CuIn3Si2 (P2/m); r²SCAN; mass density: 5.68 g/cm3; signed distance to the hull of all other phases (positive above): 236 meV/atom; cohesive energy Ec: 3.21 eV per atom; density of states at the Fermi level: 0.30 per eV per atom
rock-salt ZnO (Fm-3m); r²SCAN; mass density: 6.94 g/cm3; signed distance to the hull of all other phases (positive above): 102 meV/atom; cohesive energy Ec: 3.66 eV per atom; vs measured: density 6.91 g/cm³ (rock salt); ZnO (hexagonal, P63mc): cohesive energy 724 kJ/mol (atomization energy at 0 K)
manganese nickel silicide MnNiSi (P-62m, hexagonal); r²SCAN; mass density: 6.49 g/cm3; signed distance to the hull of all other phases (positive above): 5 meV/atom; cohesive energy Ec: 4.70 eV per atom; density of states at the Fermi level: 0.24 per eV per atom
cadmium molybdenum telluride CdMoTe2 (Cm, monoclinic); r²SCAN+rVV10; mass density: 6.33 g/cm3; signed distance to the hull of all other phases (positive above): 57 meV/atom; cohesive energy Ec: 3.41 eV per atom; density of states at the Fermi level: 0.27 per eV per atom
β-Fe2O5P (I41/amd, tetragonal); r²SCAN+U; mass density: 4.11 g/cm3; signed distance to the hull of all other phases (positive above): 4 meV/atom; density of states at the Fermi level: 0.10 per eV per atom; vs measured: Fe2O5P (Pnma): density 4.18 g/cm³ (single crystal, direct density measurement)
intermetallic Ni4Pd5Cu (P4/mmm, tetragonal); DFT-LDA; mass density: 11.24 g/cm3; signed distance to the hull of all other phases (positive above): 34 meV/atom; density of states at the Fermi level: 1.22 per eV per atom
hafnium ruthenium tantalum oxide HfRuTaO7 (Cc, monoclinic); r²SCAN+rVV10; mass density: 8.16 g/cm3; cohesive energy Ec: 6.75 eV per atom
cobalt scandium selenide Co2Sc2Se5 (P3m1, trigonal); r²SCAN+rVV10; mass density: 4.94 g/cm3; signed distance to the hull of all other phases (positive above): 78 meV/atom; cohesive energy Ec: 4.70 eV per atom
intermetallic Pt5CuIn4 (Pmm2, orthorhombic); BEEF-vdW; mass density: 13.08 g/cm3; signed distance to the hull of all other phases (positive above): 35 meV/atom; density of states at the Fermi level: 0.30 per eV per atom
sodium tin bromide (R3c, rhombohedral); r²SCAN+rVV10; mass density: 3.91 g/cm3; cohesive energy Ec: 3.00 eV per atom
PdDy2GeO6 (P21/c, monoclinic); r²SCAN; mass density: 7.49 g/cm3; signed distance to the hull of all other phases (positive above): 41 meV/atom
CaSiO2 (P21, monoclinic); r²SCAN; mass density: 2.82 g/cm3; signed distance to the hull of all other phases (positive above): 101 meV/atom; cohesive energy Ec: 5.92 eV per atom; density of states at the Fermi level: 0.02 per eV per atom